r2SCAN+U predicts that triclinic Mn2FeV3(PO4)6 (P1, triclinic) has a bulk modulus of 145 GPa. r2SCAN+U gives Ba2FeAs2O6 (C2/m) a bulk modulus of 40 GPa. r²SCAN gives orthorhombic ordered Ba0.5Sr0.5Si2 (C2221, orthorhombic) a bulk modulus of 60 GPa. r²SCAN predicts that monoclinic LaZnC (C2/m, monoclinic) has a bulk modulus of 65 GPa. r²SCAN gives tetragonal La6RhZn (I4/mmm, tetragonal) a bulk modulus of 38 GPa. r2SCAN+U gives orthorhombic MnAlCrO4 (Imma, orthorhombic) a bulk modulus of 192 GPa. r²SCAN predicts that hexagonal Y3PtAl3Ge2 (P-62m, hexagonal) has a bulk modulus of 98 GPa. r²SCAN predicts that TbPtP (P-6m2) has a bulk modulus of 139 GPa. r²SCAN gives tetragonal Zr3Ti2Zn (P4/mmm, tetragonal) a bulk modulus of 96 GPa. r2SCAN+rVV10 gives monoclinic SbSe (C2/m, monoclinic) a bulk modulus of 24 GPa. r²SCAN gives monoclinic RuIr5B4 (C2/m, monoclinic) a bulk modulus of 314 GPa. r²SCAN predicts that orthorhombic Gd2ZrO5 (Cmcm, orthorhombic) has a bulk modulus of 145 GPa. r2SCAN+rVV10 predicts that hexagonal Ba2RhZn (P63/mmc, hexagonal) has a bulk modulus of 21 GPa. r²SCAN gives Sc3PdPt2 (P-3m1) a bulk modulus of 140 GPa. r²SCAN gives Ca2Zn2As3 (C2/m) a bulk modulus of 60 GPa. r²SCAN predicts that orthorhombic Co2NiPd6 (Fmmm, orthorhombic) has a bulk modulus of 174 GPa. r²SCAN gives triclinic SbP4O12 (P-1, triclinic) a bulk modulus of 34 GPa. r²SCAN predicts that Li2EuGeSe4 (I-42m) has a bulk modulus of 38 GPa. r2SCAN+rVV10 predicts that orthorhombic Ca3Bi2O (Cmcm, orthorhombic) has a bulk modulus of 46 GPa. r²SCAN gives hexagonal Zr6RhSn2 (P-62m, hexagonal) a bulk modulus of 117 GPa. r²SCAN gives monoclinic Zr2Rh3Zn2 (C2/m, monoclinic) a bulk modulus of 148 GPa. r²SCAN predicts that orthorhombic CaFeOSe (Cmc21, orthorhombic) has a bulk modulus of 65 GPa. r2SCAN+rVV10 predicts that orthorhombic ordered Sr0.75Ca0.25S (Cmmm, orthorhombic) has a bulk modulus of 56 GPa. r²SCAN gives monoclinic Ca2Fe2Ge2C (C2/m, monoclinic) a bulk modulus of 74 GPa.